formula; system; functional; remark; result
gaseous B(tBu)Cl2; name: (tert-butyl)dichloroborane; CCSD(T)//ωB97X-D3(BJ); not checked against measurements; "adiabatic electron affinity E_ea 0.23 eV; vertical photodetachment energy of the anion 1.24 eV"
a-InGaZnO₄ (low density, 4.75 g/cc); "O atom (bonded to 1 In and 2 Ga; 2.09 Å from the defect) at an O vacancy (charge +2; the missing O was bonded to 2 In, 1 Ga and 1 Zn; nearest metals Ga at 2.1 Å, In at 2.2 Å, In at 2.7 Å, Zn at 2.9 Å and Ga at 3.1 Å)"; HSE06 on r2SCAN geometries; "such values missed their lab check; a learned potential made the glass; includes a lasting rearrangement of the glass"; ¹⁷O quadrupole coupling constant (C_Q) 5.27 MHz
pristine TiN(100); recoil ejection of N from the surface, kick 25° from the outward normal at a random open azimuth to the N atom, which has 5 N-Ti bonds to the surface and is outermost, 0.71 nm² cell at 0 K, one trajectory after a recoil of 11.89 eV; r2SCAN molecular dynamics; -; "largest force drawing N back toward the surface 4.67 eV/Å; height gained by the nitrogen atom at the force maximum 1.61 angstrom; off-normal flight angle at the point of N escape 55 deg; lateral kinetic energy of the N atom as it clears the surface 1.42 eV; slab KE as N clears the surface 0.71 eV; largest substrate-atom displacement u_max at the instant the emitted N gets clear 0.46 angstrom"
aqueous cleavage of the Si-O bond of Si(CH2SiH3)(OH)2-OSiH3 (a cluster model of a low-k film or a silane's monolayer) by OH⁻; extra explicit waters: 3, etchant: 1 M, mechanism: associative; PBE0-D3(BJ)/SMD//B3LYP-D4; this method missed its lab check; "ΔG(separated reactants → reactant complex) at 25 °C -18.7 kJ/mol; Gibbs energy of activation Δ‡G for TS1 measured from the isolated reactants (formation of the Si-O bond, 25 °C) 51.6 kJ/mol; ΔG(INT) vs. separated reactants (adduct, 25 °C) 29.7 kJ/mol; Gibbs free energy of TS2 (Si–O bond cleavage) relative to the separated reactants at 25 °C 42.3 kJ/mol; ΔG of the product complex vs. separated reactants (25 °C) -13.5 kJ/mol"
the gas-phase dissociation GeCl(OMe)⁺ → GeCl + OCH3⁺ (rearranged); -; ωB97M-V//ωB97X-D3(BJ); not checked against measurements; energy of dissociation at 0 K 1.35 eV
amorphous In-Ga mixed oxide with a molar In-to-Ga ratio of 1:1; "O atom (neighbours Ga at 1.84 Å (which has 4 O), Ga at 1.92 Å (4 O), In at 2.25 Å (6 O); 2.44 Å from the defect) at interstitial H (charge -1; as H on metal; nearest metals Ga at 1.6 Å, Ga at 2.5 Å, Ga at 2.5 Å, In at 2.9 Å and Ga at 3.2 Å)"; HSE06 ΔSCF on r2SCAN geometries; "not checked against measurements; a learned potential made the glass; usually not the lowest form at this charge; without the cell's charged background, about 0.2 eV higher per unit of positive charge"; O 1s chemical shift in binding energy, referenced to the average of all O sites in the defect-free film 0.34 eV
the aqueous cleavage of the Ge-Si bond of Ge(SiH3)(OH)2-SiH3 (a cluster model of SiGe) by acid hydrolysis with H3O⁺; 3 further explicit waters, etchant at 1 mol/L, direct path with no adduct; LC-ωPBE-D3(BJ)/SMD//B3LYP-D4; "this method missed its lab check; probably too high, as the hydronium must stay beside the bond; ωB97M-V's barriers for Ge and SiGe are far above those from measured etch rates"; "largest free energy barrier at 25 °C measured from the reactants or any preceding minimum 205.5 kJ/mol; base-10 logarithm of the per-bond Eyring rate in s⁻¹ at 25 °C and an etchant concentration of 1 mol L⁻¹ -23.2"
one Ta atom on free-standing monolayer 1H-MoSe2 with one Mo vacancy; -; r2SCAN+rVV10; this method missed its lab check; "E_b at the lowest-energy site, relative to the free atom (positive = bound) 14.70 eV; energy at the most stable site relative to bulk Ta -6.40 eV; energy at the most stable site relative to an adatom on the pristine sheet -12.19 eV"
calcium-doped Hf₀.₅Zr₀.₅O₂ in the polar Pca2_1 phase, Ca on 6.25% of cation sites with compensating V_O on 3.12% of O sites; Hf₁₅Zr₁₅Ca₂O₆₂ SQS (one configuration), (111) film, in-plane strain 0% biaxial, single domain, long axis labelled 1, polarization axis labelled 3 with its sense taken from the fluorite parent; r2SCAN+rVV10; not checked against measurements; piezoelectric modulus d33,f of a laterally clamped film along the surface normal -1.71 pm/V
O vacancy close to the interface between SiO₂ and the underlying Si₃N₄; z = 1.4 Å into a-SiO₂ (z = 0 at interface 2), bonding neighbors: 2 Si; HISS; "one site in one model; a metastable level in HSE06; the same calculation in HSE06 missed its lab check"; (+2/+1) charge transition level above the VBM of amorphous Si₃N₄ 1.10 eV
bcc Mo(100) roughened by 0.75 monolayer of its own atoms on random lattice sites; mean of 2 samples, 159 Å² surface cell; PBEsol + Boltzmann transport; "the same calculation in r2SCAN missed its lab check; the bare face reconstructs in this cell"; "diffuse scattering fraction 1 - p (0 for specular scattering) 0.812; resistivity increase due to surface scattering times film thickness, per surface, for thick films 9.94 μΩ cm nm"
amorphous In-Ga-Zn oxide (In:Ga:Zn = 3:1:1); "O atom (bonded to 1 In, 1 Ga and 1 Zn; 3.06 Å from the defect) at an O vacancy (charge +2; the missing O was bonded to 2 In and 2 Zn; nearest metals Zn at 2.2 Å, Zn at 2.7 Å, In at 2.9 Å, Ga at 3.1 Å and Ga at 3.1 Å)"; r²SCAN; "not checked against measurements; a learned potential made the glass; without the cell's charged background, about 0.2 eV higher per unit of positive charge; with the core hole its sign may differ"; "ΔE_B(O 1s, initial state) with respect to the pristine-film O average -0.04 eV; O 1s binding energy shift in the initial-state approximation, relative to the same atom without the defect 0.15 eV"
•N=Si2 center near the Si₃N₄ interface with polar GaN surfaces; 2.4 Å into the amorphous Si3N4 from interface 2, the N face, (000-1), of GaN against Si3N4, total charge +1, reaction: N-H + H on an anion → bare N + H2; HISS; "one path at one site in one model; not checked against measurements"; forward reaction barrier 3.42 eV
Si(nPr)(OMe)3 adsorbed on hydroxylated anatase TiO2(001), with 4.7 terminal OH per nm²; 0.78 intact molecules per nm²; r2SCAN+rVV10; the real surface's reconstruction is left out; "energy cost of deforming the surface to its adsorbed geometry 1.63 eV; adsorbate deformation energy 3.15 eV; E_int between the deformed adsorbate and surface -6.51 eV; change in nonlocal dispersion energy on adsorption -0.81 eV"
Ga₀.₇₅Sc₀.₂₅N in the flat-layer P6_3/mmc-type hexagonal structure (planarity imposed), 8.33% of cation sites occupied by Y; zero pressure, one Ga₃₂Sc₁₂Y₄N₄₈ SQS; r2SCAN+rVV10; not checked against measurements; "lattice parameter a 3.474 angstrom; unit-cell parameter c 4.606 angstrom"
an O vacancy holding two H in amorphous In2O3; 7 sampled sites that can trap electrons, Fermi level at the conduction band minimum; HSE; "a learned potential made the glass; not checked against measurements"; fraction of sites with stable charge state +2 100 %